First-principles data

Calculations on TaCo3 (#139) with PBEsol yield an electronic DOS in a window of about ±0.2 eV centered on the Fermi energy of 1.232 states/eV per atom.
With HSE06, we obtain for TiVCrMn (#99) (remark: doubtful: a missing or small moment may come from starting with too little spin, or none) an electronic DOS in a window of about ±0.2 eV centered on the Fermi energy of 0.742 states/eV per atom.
With r2SCAN, we obtain for the (100) surface of AgBiSTe (P4/nmm) (11.7 Å film) an electronic DOS in a window of about ±0.2 eV centered on the Fermi energy of 0.065 states/eV per atom.
With HSE06, we obtain for Ti3Cu2 (110) (#139) (8.7 Å thick) an electronic DOS in a window of about ±0.2 eV centered on the Fermi energy of 0.654 states/eV per atom.
With HSE06, we obtain for a (100)-oriented slab of NbNi8 (approx. thickness: 11 Å, orientation: {110} (parent cubic basis)) an electronic DOS in a window of about ±0.2 eV centered on the Fermi energy of 0.237 states/eV per atom, a spin polarization around the Fermi energy of 19.36 % and a largest atomic spin magnetic moment of 0.939 Bohr magnetons.
Calculations on the (110) surface of CoSn4 (I41/acd) (4.3 Å film) with PBEsol yield an electronic DOS in a window of about ±0.2 eV centered on the Fermi energy of 0.657 states/eV per atom.
With PBEsol, we obtain for MgAg2TeSe4 (110) (#74) (8.3 Å thick) an electronic DOS in a window of about ±0.2 eV centered on the Fermi energy of 0.329 states/eV per atom.
Calculations on Y2ZrSb3 (110) (#139) (12.0 Å thick) with SOGGA yield an electronic DOS in a window of about ±0.2 eV centered on the Fermi energy of 0.341 states/eV per atom.
Calculations on Ru3Co2Ni (#156) with r2SCAN yield an electronic DOS in a window of about ±0.2 eV centered on the Fermi energy of 0.747 states/eV per atom, a spin polarization around the Fermi energy of -29.91 %, an isotropic shear modulus μ (Hill approximation) of 136.0 GPa, a Young's modulus (Voigt–Reuss–Hill average) of 347.6 GPa, a stiffness matrix element C11 of 484.2 GPa and a stiffness matrix element C12 of 170.1 GPa.
With HISS, we obtain for a (101)-oriented slab of MoCr8 (approx. thickness: 8 Å, orientation: {310} (parent cubic basis)) an electronic DOS in a window of about ±0.2 eV centered on the Fermi energy of 0.530 states/eV per atom.
Calculations on NbNi3 (10-10) (#194) (8.8 Å thick) with HSE06 yield an electronic DOS in a window of about ±0.2 eV centered on the Fermi energy of 0.309 states/eV per atom.
Calculations on HfZrMoIr (110) (#216) (6.9 Å thick) with HSEsol+SOC yield an electronic DOS in a window of about ±0.2 eV centered on the Fermi energy of 0.808 states/eV per atom.
Calculations on In6Sn7 (10-11) (#166) (10.9 Å thick) with PBEsol yield an electronic DOS in a window of about ±0.2 eV centered on the Fermi energy of 0.531 states/eV per atom.
With PBEsol, we obtain for Fe8Ga (#139) an electronic DOS in a window of about ±0.2 eV centered on the Fermi energy of 0.994 states/eV per atom, a spin polarization around the Fermi energy of 18.15 %, an isotropic shear modulus μ (Hill approximation) of 97.27 GPa, a Young's modulus (Voigt–Reuss–Hill average) of 248.8 GPa, a stiffness matrix element C11 of 252.0 GPa and a stiffness matrix element C12 of 151.4 GPa.
Calculations on Zr2PtGe2 (100) (#127) (13.1 Å thick) with HISS yield an electronic DOS in a window of about ±0.2 eV centered on the Fermi energy of 0.348 states/eV per atom.
With r2SCAN, we obtain for Co8Si (110) (#139) (20.8 Å thick) an electronic DOS in a window of about ±0.2 eV centered on the Fermi energy of 0.653 states/eV per atom, a spin polarization around the Fermi energy of -53.37 % and a largest atomic spin magnetic moment of 1.929 Bohr magnetons.